{"compound": "Nb4WC5", "space_group": "#87", "method": "r²SCAN", "cell volume per atom [Å^3/atom]": 11.1}
{"compound": "KNi16Be12HgSe4", "space_group": "#123", "method": "r²SCAN", "cell volume per atom [Å^3/atom]": 12.2}